Calculated properties

formula & space group & case & method & result & lab value \\
\hline
magnesium cadmium oxide (Mg$_{5}$Cd$_{2}$O$_{7}$) & C2/m & (001) in-plane biaxial strain of -3%, no out-of-plane cell relaxation & HSE06 & theoretical lowest direct bandgap 4.444 eV & - \\
ordered Ga$_{0.5}$Al$_{0.5}$N & P3m1 & (11$\bar{2}$0)-plane biaxial strain: -1% & SevenNet-0 (machine-learned potential) & lowest optical-branch frequency at the BZ center (negative for an imaginary mode) 178.5 1/cm & - \\
IrPt2NiGe2 & P-4m2 & - & SevenNet-l3i5 (machine-learned potential) & second-order elastic constant C$_{11}$ 189.2 GPa; second-order elastic constant C$_{12}$ 155.3 GPa; second-order elastic constant C$_{13}$ 158.2 GPa; second-order elastic constant C$_{33}$ 276.6 GPa; second-order elastic constant C$_{44}$ -84.81 GPa & - \\
GaAlNP & R3m & - & PET-MAD-S 1.6 (machine-learned potential) & lowest optical-branch frequency at the BZ center (negative for an imaginary mode) 99.26 1/cm & - \\
h-magnesium oxide & P6$_{3}$/mmc & - & GW (G₀W₀@LDA) & theoretical lowest direct bandgap 5.807 eV & MgO (Fm-3m): band gap 7.8 eV (direct) \\
ordered K$_{0.5}$Li$_{0.5}$S & P6$_{3}$/mmc & - & LDA & theoretical band-gap energy 1.49 eV & - \\
lithium tellurite (Li$_{2}$TeO$_{3}$) & Cc & - & LDA & K$_{0}$ 60 GPa & - \\
AlBN2 & P-6m2 & - & r2SCAN+rVV10 & atomic volume 12.2 Å3/atom & - \\
intermetallic Co$_{2}$TiAl$_{4}$ & Cm & -2.25% axial strain in the [001] direction & r2SCAN & DOS near E$_{F}$ (about ±0.2 eV) 0.570 states/eV per atom; energy relative to the unstrained structure 3.363 meV/atom; longitudinal stress in uniaxial tension (+) or compression (−) -3.461 GPa & - \\
strontium zirconium tin oxide (Sr$_{4}$ZrSn$_{3}$O$_{12}$) & Pmmm & P = 2 GPa & r2SCAN & m$_{e}$* 0.32 m_e & - \\
Sc2InN3 & P-3m1 & - & GW (G₀W₀@PBE) & theoretical band-gap energy 2.02 eV & - \\
K$_{3}$Cl$_{2}$I & P$\bar{6}$m2 & P = 2 GPa & LDA & static dielectric constant κ 4.7 & - \\
TiPtP$_{2}$Cl$_{2}$ & P2/m & - & MACE-MPA-0 (machine-learned potential) & atomic volume 20.2 Å3/atom & - \\
Mg3Cd5Se2Te6 & R3m & - & LDA & theoretical lowest direct bandgap 0.528 eV & - \\
NiIBr & - & two-dimensional (2D) nanosheet, biaxial in-plane strain ε = +1% & PBE & magnetic moment 0.67 μB per atom & - \\
Ti3TaO8 & P2/m & - & PBE & density 5.627 g/cm^3; ⟨d$_{NN}$⟩ 1.965 Å; lattice parameter along the a axis 4.701 Å; unit-cell parameter b 3.011 Å; cell parameter along the c axis 9.435 Å; conventional unit-cell parameter β 90.83 ° & - \\